| crystal | space group | case | theory | computed band gap [eV] |
|---|---|---|---|---|
| SnGe2SiS8 | P-4, no. 81 | cell parameters taken from SnGe2SiSe8 | HSE06 | 3.40 |